DFT results

Compound	Symmetry	System	Theory	Result
Ti₅NbAl₂C₄	P3̄m1	Pb incorporated on the Al sublattice (PbAl), doped with 16.7% lead	r²SCAN+SOC	density of states within about 0.4 eV of the Fermi level 0.316 states/eV per atom
TaNi2Al5	I4/mmm	-	HSE06	density of states within about 0.4 eV of the Fermi level 0.217 states/eV per atom
B11 TiAg	P4/nmm	Hf incorporated on the Ti sublattice (HfTi), sublattice concentration 1/16	PBEsol	density of states within about 0.4 eV of the Fermi level 0.568 states/eV per atom
Ti₄VAl₂C₃	R3m	Si incorporated on the C sublattice (Si_C) (site 2 of 3), sublattice concentration 1/12	PBEsol	density of states within about 0.4 eV of the Fermi level 0.436 states/eV per atom
Zr₄NiP	P4/mcc	Pt incorporated on the Ni sublattice (PtNi), doped with 25% platinum	r2SCAN	density of states within about 0.4 eV of the Fermi level 0.828 states/eV per atom
B3NPAs	Cm	neutral N-on-As antisite, 24-atom cell	optB86b-vdW	density of states within about 0.4 eV of the Fermi level 0.087 states/eV per atom
RuCu₃Al₄	P4/mmm	neutral antisite Cu on the Ru sublattice (CuRu), cell size N_atoms = 32	vdW-DF-cx	density of states within about 0.4 eV of the Fermi level 0.291 states/eV per atom
Ti₆CuAlGa	P6̄	-	r2SCAN	density of states within about 0.4 eV of the Fermi level 1.028 states/eV per atom; shear modulus (Hill average) 71.61 GPa; Young's modulus (Hill average) 181.5 GPa; energy of mixing from Ti6CuGa2 and Ti6CuAl2 in the P-62m structure 0.268 meV/atom; Poisson's ratio (Hill average) 0.267; longitudinal speed of sound in a polycrystal 6.652 km/s